Simulation summary

zirconium silicate (C2221), with the lattice vectors of GeSiO4 by PBE → theoretical smallest direct gap 4.982 eV
YLaTa2O8 (C2) by HSE06@PBE → theoretical band gap 5.90 eV